First-principles data

Within optB88-vdW//rev-vdW-DF2, layer of P adatoms on the (0001) surface of Ru (lateral cell area: 1.02 nm²) is found to have a mean reaction energy per adsorbate for forming the adlayer from PH3(g) and H2(g), at 13.8 nm⁻² of -1.33 eV and a mean reaction energy per adsorbate for forming the adlayer from PH3(g) and H2(g), at 15.7 nm⁻² of -1.09 eV.

A Mo atom (bonded to O and 4 Cl, and to Ni of the surface) of intact adsorbed MoOCl4 on clean (110)-oriented NiAl surface (at a coverage of 1.08/nm²) was studied in r2SCAN+rVV10 (remark: may be in another magnetic state; at best metastable, as a reacted form is lower), where its length of the Mo–O bond equals 1.80 Å, its shortest Mo-Cl bond distance equals 2.30 Å, its largest bonded Mo–Cl distance equals 2.68 Å, its Mo–Ni bond length to the surface equals 2.61 Å and its height h above the top non-H atom of the adsorbate-free slab equals 2.3 Å.

Within optB88-vdW//rev-vdW-DF2, the H-transfer step from adsorbed CH3C(O)O to the Mo(111) surface, CH3C(O)O* → CH2C(O)O* + H* (remark: the same calculation in rev-vdW-DF2 missed its lab check) is found to have a forward barrier Ea,fwd, referenced to the adsorbed reactant of 0.91 eV.

Within DFT (PBEsol), Sc-site Nb in L12 Al3Sc in No. 221 (remark: not checked against measurements) is found to have a change in defect formation energy at -1.5% volumetric strain under hydrostatic deformation of -56 meV, a change in defect formation energy at +1.5% volumetric strain under hydrostatic deformation of 56 meV, a formation energy relative to the unstrained crystal at -2% biaxial strain in the (001) plane of -128 meV, a formation energy relative to the unstrained crystal at +2% biaxial strain in the (001) plane of 106 meV, a formation energy change ΔE_form (uniaxial stress ∥ [100], -1% strain) of -26 meV and a formation energy change ΔE_form (uniaxial stress ∥ [100], +1% strain) of 22 meV.